crystal; system; method; remark; result
intermediate in the aqueous oxidation of the Si-Si bond of Si(SiH3)(CH3)(OH)-SiH3 (a cluster model of silicon with carbon) by HO2⁻; "3 further explicit waters, etchant at 1 mol/L, multistep oxidation; at this point: adduct"; B3LYP-D4/C-PCM; -; Si-Si distance (bond to the leaving group) 2.392 Å
HfO2 in the tetragonal P42/nmc structure with Bi replacing 6.25% of the cations, charge-balanced by vacancies on 1.56% of the O sites; σ = 0, single SQS configuration, Hf30Bi2O63; r2SCAN; "the same calculation in r2SCAN+rVV10 missed its lab check; the tetragonal cell is distorted, and is tetragonal only on average"; energy relative to the polar Pca21 phase 44.8 meV per formula unit